Formula	System	Method	Remark	Result
hydroxylated β-Ga2O3(010) at a terminal OH coverage of 5.8 nm⁻² and a bridging OH coverage of 5.8 nm⁻²	surface Ga atom (bonded to 5 O, and to O of the adsorbate; 1.7 Å below the adsorbate-free surface's top heavy atom) beside the adsorbed product of the step O-Sn(NMe2)3* + H2O → O-Sn(NMe2)2(OH)* + HNMe2 (earlier: Sn(NMe2)4 binds at O-H and loses NMe2 as HNMe2), coverage 0.73 per nm²	r2SCAN+rVV10	the product may have lower forms	shortest Ga–O bond length 1.93 Å; largest bond length d(Ga–O) 2.08 Å; Ga–O bond length to the adsorbate 2.01 Å
amorphous InGaZnO4 with 6.9 OH per nm²	surface Ga atom (bonded to 3 O, and to N of the adsorbate; 0.9 Å below the adsorbate-free surface's top heavy atom) beside reacted Hf(NEtMe)4 (turned into C12H33HfN4 (with H from the slab, on Ga and O)), coverage 0.43 per nm²	r2SCAN+rVV10	one small patch, and a learned potential made the glass; the surface is metastable, as it has a lower form; other products may be lower	shortest Ga–O bond length 1.84 Å; largest bond length d(Ga–O) 1.89 Å; Ga–N bond length to the adsorbate 1.97 Å